ωB97X-D3(BJ) gives gaseous SiF3(NHtBu)⁻ (doublet, anion of: (tert-butylamino)trifluorosilane) (remark: the ion is at best metastable) a stockholder (Hirshfeld) charge on Si of 0.19 e, a lowest net atomic charge on F from Hirshfeld population analysis of -0.31 e, a maximum Hirshfeld partial charge among the F atoms of -0.28 e, a Hirshfeld charge on the tert-butylamido ligand of -0.31 e, a Si Hirshfeld spin population of 0.71 and a lowest Hirshfeld spin population on a single F atom of 0.03.